| Crystal | Space group | System | Functional | Energy cost of the most favourable interchange of one copper atom and one germanium atom [eV] |
|---|---|---|---|---|
| LaCuGe2 | Cmcm | elements: Cu and Ge | r²SCAN | 0.69 |